HSE06 hybrid DFT gives LiLuO$_2$ (space group I4$_1$/amd) a calculated band-gap energy of 5.89 eV.
DD-r2SCANH predicts that Mg2ScAlO5 (space group P63/mmc) has a calculated band-gap energy of 7.34 eV.
r2SCAN meta-GGA predicts that AlBV (space group Cmcm) has a calculated band-gap energy of 0.00 eV.
HSE06 hybrid DFT gives pirquitasite (Ag$_2$S$_4$SnZn) (space group I-4) a calculated band-gap energy of 1.64 eV.
HSE06 hybrid DFT predicts that Ba$_3$Cl$_2$O$_5$Tm$_2$ (space group I4/mmm) (remark: 4f levels left out) has a calculated band-gap energy of 5.20 eV.
an optimally tuned hybrid gives BeH$_4$N$_2$ (space group I-42d) a calculated band-gap energy of 7.12 eV.
HSE06 hybrid DFT gives Se$_7$Sn$_4$Sr$_3$ (space group C2) a calculated band-gap energy of 1.24 eV.
r2SCAN+D4 gives CdGeI3 (space group P-31m) a calculated band-gap energy of 0.70 eV.